{"formula": "boron impurity at the (112̄1)[11̄00] symmetric tilt boundary in hexagonal close-packed ruthenium", "case": "one segregated atom for every 0.84 nm² of boundary", "xc": "DFT (PBEsol)", "remark": "the same calculation in r2SCAN missed its lab check", "min E_seg vs. interstitial solute in bulk Ru (E_seg < 0: segregation favored) [eV]": -0.35}